Compound, Symmetry, System, Functional, Remark, Result, experiment
rhombohedral Ge₅Si₂, #160, -, DFT-r2SCAN, -, a-axis lattice constant 3.961 angstrom; length of lattice vector c 67.88 angstrom, -
tetragonal MnPd₂Au, #123, -, DFT-PBEsol, -, elastic stiffness c13 153.5 GPa; elastic stiffness c33 247.4 GPa; elastic stiffness c44 103.4 GPa; maximum local spin moment 3.988 μ_B; Poisson's ratio νH in the Hill approximation 0.318, -
monoclinic K₂IBr₃, #12, -, DFT-PBEsol, -, density 2.998 g/cm3; average nearest-neighbour interatomic distance 2.981 angstrom; a-axis lattice constant 8.658 angstrom; b 4.864 angstrom; average distance between each Br atom and its closest neighbour 2.917 angstrom; average distance between each I atom and its closest neighbour 2.701 angstrom, -
Ta3WB4, Cm, -, DFT-r2SCAN, -, density 14.52 g/cm3; average nearest-neighbour interatomic distance 2.127 angstrom; a-axis lattice constant 6.504 angstrom; b 6.280 angstrom; length of lattice vector c 4.609 angstrom; conventional-cell β 110.7 deg, -
tetragonal TaMo₈, #139, "Pb replacing Mo (next to 6 Mo and 2 Ta), 1 in every 24 substituted", optB88-vdW, doubtful: it includes the strain energy of another functional's geometry, substitutional energy 3.00 eV, -
rhombohedral Cr₂AlC, #166, -, DFT-PBEsol, -, density of states N(E) averaged over approximately EF ± 0.2 eV 0.823 states/eV per atom; Fermi-surface average of vF 2.272 10⁵ m/s; spin polarization around the Fermi energy -34.27 %; maximum local spin moment 0.555 μ_B, -
PtCu4Ga, P-3m1, "(10-10) surface, 14.4 Å film", DFT-PBEsol, -, work function 4.89 eV, -
tetragonal Ir₂Zn₂Ga, #127, -, DFT-HSE06, -, density of states N(E) averaged over approximately EF ± 0.4 eV 0.198 states/eV per atom, -
monoclinic MgZn₃SSe₃, #8, -, DFT-r2SCAN, -, a-axis lattice constant 14.79 angstrom; b 4.010 angstrom; length of lattice vector c 6.941 angstrom, -
tetragonal VW (1 1 0) surface, #129, t_film = 8.7 Å, DFT-r2SCAN, -, work function 4.91 eV, -
orthorhombic perovskite BaTiO₃, -, "Ir replacing Ti, 12.5% Ir doping", DFT-HSE06, doubtful, theoretical largest energy gap near the Fermi level 1.117 eV, undoped BaTiO3 (P4mm): band gap = 3.25 eV
tetragonal Mg₃Sc₄Rh, #123, "neutral Sc monovacancy (13-fold site), supercell size: 32 atoms", DFT (LDA), -, density of states N(E) averaged over approximately EF ± 0.4 eV 0.988 states/eV per atom, -
tetragonal TaV₂Mn₃, #123, "neutral B interstitial, supercell size: 24 atoms", DFT-r2SCAN, -, density of states N(E) averaged over approximately EF ± 0.4 eV 0.460 states/eV per atom, -
tetragonal Hf₂Ni₂AlSb, #122, -, r²SCAN+rVV10, -, formation energy -0.70 eV per atom, -
MnCoGa, I4mm, -, DFT-PBEsol, -, cell volume per atom 12.1 Å³/atom, -
cubic Cs₂MgFeC₆N₆, #225, -, TASK, -, theoretical largest energy gap near the Fermi level 5.158 eV; theoretical E_LUMO − E_HOMO 5.158 eV, -